| Crystal | Symmetry | System | Functional | Remark | Result |
|---|---|---|---|---|---|
| HfAl | No. 63 | stoichiometric composition | RPBE + transition-state theory with r2SCAN vibrations | the same calculation in r2SCAN missed its lab check on diffusion in compounds; a lower path may exist | activation energy for net-transport (not tracer) diffusion of Al along the a axis at 300 °C 3.29 eV; lg D of Al parallel to a at 100 °C, mass-transport diffusivity rather than tracer diffusivity, D in cm² s⁻¹ -45.0; lg D of Al parallel to a at 300 °C, mass-transport diffusivity rather than tracer diffusivity, D in cm² s⁻¹ -29.5; lg D of Al parallel to a at 400 °C, mass-transport diffusivity rather than tracer diffusivity, D in cm² s⁻¹ -25.1 |
| Al₃V | No. 139 | stoichiometric, D0_22 structure | r2SCAN + transition-state theory with r2SCAN vibrations | this method missed its lab check on diffusion in compounds; a lower path may exist | Arrhenius activation energy of the basal-plane mass-transport diffusion coefficient of Al (not the tracer coefficient) at 300 °C 2.76 eV; log10 D of Al (D in cm²/s, net transport, not tracer) at 100 °C, perpendicular to the c axis -38.5; log10 D of Al (D in cm²/s, net transport, not tracer) at 300 °C, perpendicular to the c axis -25.5; log10 D of Al (D in cm²/s, net transport, not tracer) at 400 °C, perpendicular to the c axis -21.9; in-plane (basal) D0 for net mass transport of Al, non-tracer 0.06 cm²/s; Va of basal-plane D_Al (net-transport diffusivity, not tracer) 0.99 atomic volumes |
| Al₃Ni | No. 62 | stoichiometric composition | PBEsol + transition-state theory with r2SCAN vibrations | the same calculation in r2SCAN missed its lab check on diffusion in compounds; leaves out a mechanism that could be faster; a lower path may exist | Arrhenius activation energy of the c-axis mass-transport diffusion coefficient of Al (not the tracer coefficient) at 300 °C 1.93 eV; log10 D_Al (cm²/s) at 100 °C, ∥ c, net transport, not tracer -27.3; log10 D_Al (cm²/s) at 300 °C, ∥ c, net transport, not tracer -18.2; log10 D_Al (cm²/s) at 400 °C, ∥ c, net transport, not tracer -15.6 |
| Pd₂Al₃ | No. 164 | Pd excess of 0.2 at.% | r2SCAN + transition-state theory with r2SCAN vibrations | this method missed its lab check on diffusion in compounds; a lower path may exist | Arrhenius activation energy of the basal-plane mass-transport diffusion coefficient of Al (not the tracer coefficient) at 300 °C 2.07 eV; log10 D of Al (D in cm²/s, net transport, not tracer) at 100 °C, perpendicular to the c axis -26.7; log10 D of Al (D in cm²/s, net transport, not tracer) at 300 °C, perpendicular to the c axis -16.9; log10 D of Al (D in cm²/s, net transport, not tracer) at 400 °C, perpendicular to the c axis -14.2; in-plane (basal) D0 for net mass transport of Al, non-tracer 20 cm²/s; Va of basal-plane D_Al (net-transport diffusivity, not tracer) -0.87 atomic volumes |
| Al₃Nb | No. 139 | stoichiometric, D0_22 structure | PBEsol + transition-state theory with r2SCAN vibrations | the same calculation in r2SCAN missed its lab check on diffusion in compounds; leaves out a mechanism that could be faster; a lower path may exist | Arrhenius activation energy of the basal-plane mass-transport diffusion coefficient of Al (not the tracer coefficient) at 300 °C 2.88 eV; log10 D of Al (D in cm²/s, net transport, not tracer) at 100 °C, perpendicular to the c axis -39.9; log10 D of Al (D in cm²/s, net transport, not tracer) at 300 °C, perpendicular to the c axis -26.3; log10 D of Al (D in cm²/s, net transport, not tracer) at 400 °C, perpendicular to the c axis -22.6 |
| Pt2Al3 | P-3m1 | 0.2 at.% excess Al | RPBE + transition-state theory with r2SCAN vibrations | the same calculation in r2SCAN missed its lab check on diffusion in compounds; a lower path may exist | Arrhenius activation energy of the basal-plane mass-transport diffusion coefficient of Al (not the tracer coefficient) at 300 °C 1.65 eV; log10 D of Al (D in cm²/s, net transport, not tracer) at 100 °C, perpendicular to the c axis -24.7; log10 D of Al (D in cm²/s, net transport, not tracer) at 300 °C, perpendicular to the c axis -16.9; log10 D of Al (D in cm²/s, net transport, not tracer) at 400 °C, perpendicular to the c axis -14.8 |
| AuAl | No. 11 | Al-rich by 0.2 at.%, β = 92° | PBEsol + transition-state theory with r2SCAN vibrations | the same calculation in r2SCAN missed its lab check on diffusion in compounds; a lower path may exist | Arrhenius activation energy at 300 °C of the net-transport (not tracer) diffusivity of Al (across (100)) 1.99 eV; log10 of the net-transport (not tracer) diffusivity of Al in cm²/s at 100 °C (across (100)) -26.7; log10 of the net-transport (not tracer) diffusivity of Al in cm²/s at 300 °C (across (100)) -17.5; log10 of the net-transport (not tracer) diffusivity of Al in cm²/s at 400 °C (across (100)) -14.9 |
| Cu₃Al | No. 59 | Al-rich by 0.2 at.%, lattice parameter a smaller than b | r2SCAN + transition-state theory with r2SCAN vibrations | this method missed its lab check on diffusion in compounds; leaves out a mechanism that could be faster; a lower path may exist | Arrhenius activation energy of the c-axis mass-transport diffusion coefficient of Al (not the tracer coefficient) at 300 °C 1.80 eV; log10 D_Al (cm²/s) at 100 °C, ∥ c, net transport, not tracer -28.6; log10 D_Al (cm²/s) at 300 °C, ∥ c, net transport, not tracer -20.2; log10 D_Al (cm²/s) at 400 °C, ∥ c, net transport, not tracer -17.8; pre-exponential factor of the net-transport (non-tracer) diffusion coefficient of Al along the c axis 4e-05 cm²/s; activation volume for net-transport (non-tracer) diffusion of Al along the c axis 0.84 atomic volumes |
| Ni₅Al₃ | No. 65 | Al-rich by 0.2 at.%, lattice parameter a smaller than b | r2SCAN + transition-state theory with r2SCAN vibrations | this method missed its lab check on diffusion in compounds; a lower path may exist | Arrhenius activation energy of the c-axis mass-transport diffusion coefficient of Al (not the tracer coefficient) at 300 °C 3.11 eV; log10 D_Al (cm²/s) at 100 °C, ∥ c, net transport, not tracer -41.9; log10 D_Al (cm²/s) at 300 °C, ∥ c, net transport, not tracer -28.0; log10 D_Al (cm²/s) at 400 °C, ∥ c, net transport, not tracer -23.9; pre-exponential factor of the net-transport (non-tracer) diffusion coefficient of Al along the c axis 0.2 cm²/s; activation volume for net-transport (non-tracer) diffusion of Al along the c axis 0.79 atomic volumes |
| CuAl₂ | No. 140 | Al excess of 0.2 at.% | PBEsol + transition-state theory with r2SCAN vibrations | the same calculation in r2SCAN missed its lab check on diffusion in compounds; a lower path may exist | Arrhenius activation energy of the c-axis mass-transport diffusion coefficient of Al (not the tracer coefficient) at 300 °C 1.20 eV; log10 D_Al (cm²/s) at 100 °C, ∥ c, net transport, not tracer -21.1; log10 D_Al (cm²/s) at 300 °C, ∥ c, net transport, not tracer -15.4; log10 D_Al (cm²/s) at 400 °C, ∥ c, net transport, not tracer -13.8 |
| ZrAl | No. 63 | Al excess of 0.2 at.% | r2SCAN + transition-state theory with r2SCAN vibrations | this method missed its lab check on diffusion in compounds; a lower path may exist | activation energy for net-transport (not tracer) diffusion of Al along the b axis at 300 °C 3.69 eV; base-10 logarithm of the net-transport diffusion coefficient of aluminum along [010], as distinct from its tracer value, in cm²/s at 100 °C -50.6; base-10 logarithm of the net-transport diffusion coefficient of aluminum along [010], as distinct from its tracer value, in cm²/s at 300 °C -33.2; base-10 logarithm of the net-transport diffusion coefficient of aluminum along [010], as distinct from its tracer value, in cm²/s at 400 °C -28.4; Arrhenius prefactor for net Al transport diffusivity (not tracer diffusivity) along b 0.2 cm²/s; activation volume of the non-tracer, net-transport diffusivity of Al in the [010] direction 0.21 atomic volumes |
| NiAl | No. 221 | stoichiometric composition | RPBE + transition-state theory with r2SCAN vibrations | the same calculation in r2SCAN missed its lab check on diffusion in compounds; a lower path may exist | activation energy for net-transport (not tracer) diffusion of Al at 300 °C 2.86 eV; base-10 logarithm of the net-transport diffusion coefficient of aluminum, as distinct from its tracer value, in cm²/s at 100 °C -39.6; base-10 logarithm of the net-transport diffusion coefficient of aluminum, as distinct from its tracer value, in cm²/s at 300 °C -26.1; base-10 logarithm of the net-transport diffusion coefficient of aluminum, as distinct from its tracer value, in cm²/s at 400 °C -22.4 |
| RuAl | Pm-3m | 0.2 at.% excess Al | r2SCAN + transition-state theory with r2SCAN vibrations | this method missed its lab check on diffusion in compounds; uses lower magnetic states in which it wasn't relaxed; a lower path may exist | activation energy for net-transport (not tracer) diffusion of Al at 300 °C 3.23 eV; base-10 logarithm of the net-transport diffusion coefficient of aluminum, as distinct from its tracer value, in cm²/s at 100 °C -48.8; base-10 logarithm of the net-transport diffusion coefficient of aluminum, as distinct from its tracer value, in cm²/s at 300 °C -33.6; base-10 logarithm of the net-transport diffusion coefficient of aluminum, as distinct from its tracer value, in cm²/s at 400 °C -29.4; D0 of Al for net transport (not tracer diffusion) 7e-06 cm²/s; activation volume ΔV* of the net-transport diffusion coefficient of Al (not the tracer coefficient) 1.05 atomic volumes |
| Al₈Mo₃ | No. 12 | Al-rich by 0.2 at.%, β = 101° | PBEsol + transition-state theory with r2SCAN vibrations | the same calculation in r2SCAN missed its lab check on diffusion in compounds; a lower path may exist | activation energy for net-transport (not tracer) diffusion of Al along the a axis at 300 °C 3.65 eV; lg D of Al parallel to a at 100 °C, mass-transport diffusivity rather than tracer diffusivity, D in cm² s⁻¹ -48.9; lg D of Al parallel to a at 300 °C, mass-transport diffusivity rather than tracer diffusivity, D in cm² s⁻¹ -31.7; lg D of Al parallel to a at 400 °C, mass-transport diffusivity rather than tracer diffusivity, D in cm² s⁻¹ -26.9 |
| Al₄Ca | No. 139 | stoichiometric composition | PBEsol + transition-state theory with r2SCAN vibrations | the same calculation in r2SCAN missed its lab check on diffusion in compounds; a lower path may exist | Arrhenius activation energy of the basal-plane mass-transport diffusion coefficient of Al (not the tracer coefficient) at 300 °C 0.59 eV; log10 D of Al (D in cm²/s, net transport, not tracer) at 100 °C, perpendicular to the c axis -11.2; log10 D of Al (D in cm²/s, net transport, not tracer) at 300 °C, perpendicular to the c axis -8.4; log10 D of Al (D in cm²/s, net transport, not tracer) at 400 °C, perpendicular to the c axis -7.6 |
| RhAl | Pm-3m | 0.2 at.% excess Al | RPBE + transition-state theory with r2SCAN vibrations | the same calculation in r2SCAN missed its lab check on diffusion in compounds; a lower path may exist | activation energy for net-transport (not tracer) diffusion of Al at 300 °C 3.46 eV; base-10 logarithm of the net-transport diffusion coefficient of aluminum, as distinct from its tracer value, in cm²/s at 100 °C -48.1; base-10 logarithm of the net-transport diffusion coefficient of aluminum, as distinct from its tracer value, in cm²/s at 300 °C -31.8; base-10 logarithm of the net-transport diffusion coefficient of aluminum, as distinct from its tracer value, in cm²/s at 400 °C -27.3 |
| Al₂Ti | No. 65 | stoichiometric, a < b | RPBE + transition-state theory with r2SCAN vibrations | the same calculation in r2SCAN missed its lab check on diffusion in compounds; a lower path may exist | Arrhenius activation energy of the c-axis mass-transport diffusion coefficient of Al (not the tracer coefficient) at 300 °C 2.57 eV; log10 D_Al (cm²/s) at 100 °C, ∥ c, net transport, not tracer -36.2; log10 D_Al (cm²/s) at 300 °C, ∥ c, net transport, not tracer -24.1; log10 D_Al (cm²/s) at 400 °C, ∥ c, net transport, not tracer -20.7 |
| Al3Y | P63/mmc | 0.2 at.% excess Y | PBEsol + transition-state theory with r2SCAN vibrations | the same calculation in r2SCAN missed its lab check on diffusion in compounds; a lower path may exist | Arrhenius activation energy of the c-axis mass-transport diffusion coefficient of Al (not the tracer coefficient) at 300 °C 1.46 eV; log10 D_Al (cm²/s) at 100 °C, ∥ c, net transport, not tracer -23.7; log10 D_Al (cm²/s) at 300 °C, ∥ c, net transport, not tracer -16.9; log10 D_Al (cm²/s) at 400 °C, ∥ c, net transport, not tracer -15.0 |
| AuAl₂ | No. 225 | stoichiometric composition | r2SCAN + transition-state theory with r2SCAN vibrations | this method missed its lab check on diffusion in compounds; a lower path may exist | activation energy for net-transport (not tracer) diffusion of Al at 300 °C 2.66 eV; base-10 logarithm of the net-transport diffusion coefficient of aluminum, as distinct from its tracer value, in cm²/s at 100 °C -36.3; base-10 logarithm of the net-transport diffusion coefficient of aluminum, as distinct from its tracer value, in cm²/s at 300 °C -23.8; base-10 logarithm of the net-transport diffusion coefficient of aluminum, as distinct from its tracer value, in cm²/s at 400 °C -20.3; D0 of Al for net transport (not tracer diffusion) 0.4 cm²/s; activation volume ΔV* of the net-transport diffusion coefficient of Al (not the tracer coefficient) 1.01 atomic volumes |
| Al₅W | No. 182 | W excess of 0.2 at.% | r2SCAN + transition-state theory with r2SCAN vibrations | this method missed its lab check on diffusion in compounds; a lower path may exist | Arrhenius activation energy of the basal-plane mass-transport diffusion coefficient of Al (not the tracer coefficient) at 300 °C 1.78 eV; log10 D of Al (D in cm²/s, net transport, not tracer) at 100 °C, perpendicular to the c axis -26.0; log10 D of Al (D in cm²/s, net transport, not tracer) at 300 °C, perpendicular to the c axis -17.6; log10 D of Al (D in cm²/s, net transport, not tracer) at 400 °C, perpendicular to the c axis -15.3; in-plane (basal) D0 for net mass transport of Al, non-tracer 0.01 cm²/s; Va of basal-plane D_Al (net-transport diffusivity, not tracer) 0.87 atomic volumes |
| CuAl | No. 12 | stoichiometric, monoclinic cell with β = 125° | r2SCAN + transition-state theory with r2SCAN vibrations | this method missed its lab check on diffusion in compounds; leaves out a mechanism that could be faster; a lower path may exist | activation energy for net-transport (not tracer) diffusion of Al along the b axis at 300 °C 1.80 eV; base-10 logarithm of the net-transport diffusion coefficient of aluminum along [010], as distinct from its tracer value, in cm²/s at 100 °C -25.3; base-10 logarithm of the net-transport diffusion coefficient of aluminum along [010], as distinct from its tracer value, in cm²/s at 300 °C -16.8; base-10 logarithm of the net-transport diffusion coefficient of aluminum along [010], as distinct from its tracer value, in cm²/s at 400 °C -14.5; Arrhenius prefactor for net Al transport diffusivity (not tracer diffusivity) along b 0.1 cm²/s; activation volume of the non-tracer, net-transport diffusivity of Al in the [010] direction 0.23 atomic volumes |
| Os₂Al₃ | No. 139 | Os excess of 0.2 at.% | RPBE + transition-state theory with r2SCAN vibrations | the same calculation in r2SCAN missed its lab check on diffusion in compounds; uses lower magnetic states in which it wasn't relaxed; a lower path may exist | Arrhenius activation energy of the basal-plane mass-transport diffusion coefficient of Al (not the tracer coefficient) at 300 °C 2.52 eV; log10 D of Al (D in cm²/s, net transport, not tracer) at 100 °C, perpendicular to the c axis -36.0; log10 D of Al (D in cm²/s, net transport, not tracer) at 300 °C, perpendicular to the c axis -24.2; log10 D of Al (D in cm²/s, net transport, not tracer) at 400 °C, perpendicular to the c axis -20.9 |
| Al3Zr | I4/mmm | 0.2 at.% excess Zr, D023 structure | RPBE + transition-state theory with r2SCAN vibrations | the same calculation in r2SCAN missed its lab check on diffusion in compounds; a lower path may exist | Arrhenius activation energy of the basal-plane mass-transport diffusion coefficient of Al (not the tracer coefficient) at 300 °C 1.98 eV; log10 D of Al (D in cm²/s, net transport, not tracer) at 100 °C, perpendicular to the c axis -29.4; log10 D of Al (D in cm²/s, net transport, not tracer) at 300 °C, perpendicular to the c axis -20.0; log10 D of Al (D in cm²/s, net transport, not tracer) at 400 °C, perpendicular to the c axis -17.4 |
| Ni₂Al₃ | No. 164 | stoichiometric composition | RPBE + transition-state theory with r2SCAN vibrations | the same calculation in r2SCAN missed its lab check on diffusion in compounds; leaves out a mechanism that could be faster; a lower path may exist | Arrhenius activation energy of the c-axis mass-transport diffusion coefficient of Al (not the tracer coefficient) at 300 °C 3.45 eV; log10 D_Al (cm²/s) at 100 °C, ∥ c, net transport, not tracer -46.9; log10 D_Al (cm²/s) at 300 °C, ∥ c, net transport, not tracer -30.7; log10 D_Al (cm²/s) at 400 °C, ∥ c, net transport, not tracer -26.1 |